Q: What does r²SCAN give for a tetragonal Ta$_{2}$CoAl$_{8}$(112) slab [P4/mmm, #123] (spin polarization neglected)?
A: The surface energy is 1.28 J/m^2.

Q: What does r²SCAN give for a hexagonal AcRh$_{6}$Sn$_{4}$(10$\bar{1}$0) slab [P$\bar{6}$m2, #187]?
A: The surface energy is 1.52 J/m^2.

Q: What does r²SCAN give for a tetragonal TiSn$_{2}$O$_{6}$(100) slab [P4$_{2}$/mnm, #136]?
A: The surface energy is 1.24 J/m^2.

Task: estimate the r²SCAN result for a monoclinic Sr$_{2}$Al$_{2}$Si$_{3}$(111) slab [C2/m, #12].
Answer: surface energy 0.69 J/m^2

Task: estimate the r²SCAN result for a tetragonal Ca$_{2}$Cu$_{6}$P$_{5}$(105) slab [I4/mmm, #139].
Answer: surface energy 0.76 J/m^2

Q: What does r²SCAN+rVV10 give for a monoclinic Cu$_{2}$In$_{2}$TeS$_{3}$(001) slab [C2, #5]?
A: The surface energy is 0.58 J/m^2.

Task: estimate the r²SCAN+rVV10 result for a tetragonal YAgTe$_{2}$(102) slab [P$\bar{4}$2$_{1}$m, #113].
Answer: surface energy 0.58 J/m^2

Task: estimate the r²SCAN+rVV10 result for a tetragonal Ga$_{4}$SiSb$_{2}$Te(101) slab [I$\bar{4}$2m, #121].
Answer: surface energy 0.78 J/m^2